r2SCAN run on PdHf6Sb [No. 200] finished: theoretical density = 13.09 g cm⁻³, formation energy ΔEcp relative to the most competing phases = 117 meV per atom, cohesion energy = 5.90 eV per atom, N(EF) = 0.70 per eV per atom
r2SCAN run on Al5Ir4Co [No. 123] finished: theoretical density = 12.27 g cm⁻³, cohesion energy = 6.07 eV per atom, N(EF) = 0.16 per eV per atom
r²SCAN+rVV10 run on β-manganese(II) selenide finished: maximum on-site magnetic moment = 4.23 Bohr magnetons, spontaneous magnetization = 0.00 T, E(lowest non-FM order) − E(FM) = -148.9 meV per magnetic atom
PBE run on cubic double perovskite IrSmBa2O6 (remark: 4f moments left out) finished: magnetic moment per atom = 0.20 μ_B/atom
r2SCAN run on TlLaTe2 [R-3m] finished: calculated Eg = 1.37 eV
r²SCAN+U run on Cr7Fe3O16 [No. 1] finished: maximum on-site magnetic moment = 3.94 Bohr magnetons, spontaneous magnetization = 0.18 T, E(lowest non-FM order) − E(FM) = -63 meV per magnetic atom
r2SCAN run on U2AsS [No. 166] finished: theoretical density = 10.25 g cm⁻³, formation energy ΔEcp relative to the most competing phases = 5 meV per atom, cohesion energy = 5.67 eV per atom, N(EF) = 0.58 per eV per atom
r2SCAN run on TlReO4 [Cmcm] finished: theoretical density = 6.18 g cm⁻³, formation energy ΔEcp relative to the most competing phases = 34 meV per atom, cohesion energy = 5.13 eV per atom [lab value: TlReO4 (phase not stated): density = 6.89 g/cm³]
r2SCAN run on TlZr2N MAX phase finished: magnetic moment per atom = 0.00 μ_B/atom
r²SCAN linear response, Monte Carlo run on BaFe2O4 (barium monoferrite) [No. 36] finished: Néel point calculated by the linear-response method = 909 K [lab value: Néel temperature = 900 K]
r2SCAN run on NiSc2As [No. 225] finished: formation energy = -0.68 eV per atom
r²SCAN+D3 run on BiAuSCl2 [Cmcm] finished: theoretical density = 7.05 g cm⁻³